Computed values

Rh₂RuCuTa₈ (No. 139) | DFT (PBEsol) | mean atomic volume 16 A^3/atom
Al₃GaN₃P (No. 38) | hybrid DFT (HSE06) | bulk modulus 158 GPa